Crystal & Symmetry & Theory & Result \\
\hline
Mn$_2$ZnAs$_2$ & P4$_2$/nmc & r²SCAN & highest magnetic moment on any atom 3.94 μB; saturation magnetization 0.00 T; energy of the lowest non-ferromagnetic order relative to the ferromagnetic state -424.8 meV per magnetic atom \\
FeTlTe2 & Fdd2 & r2SCAN+rVV10 & E$_{form}$ -0.1 eV per atom \\